Computed values

* hexagonal Nb5S8 [P63/mmc]: r²SCAN computed band gap 0.00 eV
* CuAlTe2 [I-42d], Sn on Te's site: r2SCAN, against HSE06's band edges acceptor transition level relative to the valence band maximum 0.95 eV, deepest defect energy level (above the VBM or below the CBM, whichever is closer) 0.95 eV
* rhombohedral BY [R-3m], (01-18)-oriented surface: r2SCAN+rVV10 γ_surf 1.33 J/m²
* tetragonal GeIn2S [I-42d]: the study of doping limits (r2SCAN, against HSE06's band edges) depth of the n-type pinning level below the bottom of the conduction band -0.70 eV, p-type pinning energy relative to the VBM 0.42 eV
* orthorhombic Al3Fe4Ga [Pmmm], (0 0 1)-oriented surface: r²SCAN r²SCAN adsorption energy of O -1.10 eV, r²SCAN adsorption energy of N -1.13 eV, E_ads(N) − E_ads(O) (r2SCAN) -0.029 eV
* tetragonal GeLi2PbS4 [I-42m]: HSE06 lowest formation energy of an A_B + B_A antisite defect pair 1.15 eV
* orthorhombic Lu2O5Zr [Cmcm]: r2SCAN, from the elastic constants compressional wave speed in the polycrystal 5.70 km/s, v_t (polycrystal) 2.82 km/s, elastic Debye temperature 379 K
* rhombohedral Hg3Mg3Sc2 [R3m]: r²SCAN ρ 7.65 g cm⁻³, energy relative to the most stable decomposition products 13 meV atom⁻¹, energy of cohesion 2.19 eV per atom, N(E_F) 0.34 per eV per atom
* cubic BeLiP [F-43m]: HSE06 magnetization M 0.00 μB/atom
* tetragonal GaMg6NaO8 [P4/mmm], (1 1 2)-oriented surface: r²SCAN γ_surf 2.27 J/m²
* orthorhombic Co5GaY12 [Immm]: r²SCAN formation energy from the elements -0.15 eV per atom
* LaTiSbO6 [P312]: r2SCAN, harmonic frequency of the lowest-lying optic mode at the Brillouin-zone centre (r²SCAN, imaginary taken as negative) 109 cm-1, r2SCAN frequency of the highest-lying Γ phonon before the LO-TO correction 680 cm-1, lowest phonon frequency at cell-doubling wave vectors from r2SCAN (negative values denote imaginary modes) 15 cm-1, wavenumber of the largest imaginary mode at the r²SCAN level (written as negative, 0 if absent) 0 cm-1, highest r2SCAN phonon frequency 714 cm-1, average phonon frequency ⟨ω⟩ calculated with r2SCAN 363 cm-1
* orthorhombic Al2La2O7Sr [Cmcm]: HSE06 computed band gap 4.70 eV
* triclinic S3SiTl2 [P-1]: DD-RSH-CAM computed E_g (DD-RSH-CAM) 2.86 eV [experiment: band gap 2.6 eV]
* monoclinic Mg3S2Se [Cc], (1 0 1)-oriented surface: r²SCAN γ_surf 0.62 J/m²
* rhombohedral AsSSc2 [R-3m], (10-14)-oriented surface: r²SCAN r2SCAN energy change on adsorption of H2 without dissociation -0.17 eV